transition-state theory on optB88-vdW//r2SCAN+rVV10 predicts that the reaction O-H* + Ru(tmm)(CO)3 → O-Ru(CO)3(tmm·H)* (Ru(tmm)(CO)3 = tricarbonyl(trimethylenemethane)ruthenium) at a full inhibitor layer of 1,2,4-triazole (bound by triazole + OH* → C2H2N3* + H2O; 3.4 per nm²) on amorphous SiO2 with 4.1 OH per nm² (1.45 nm² cell, gas at 10 Pa) (remark: not checked against measurements; an unconfirmed saddle; one patch of a glass that a learned potential made; the product can fall back, so it assumes a further step that takes 1 s; the slab has a lower form; with estimated vibrations) has a log₁₀ of the net reaction rate per surface site (s⁻¹) at 150 °C, side reactions ignored of -32.2, a log₁₀ of the net reaction rate per surface site (s⁻¹) at 250 °C, side reactions ignored of -28.8 and a log₁₀ of the net reaction rate per surface site (s⁻¹) at 350 °C, side reactions ignored of -26.5.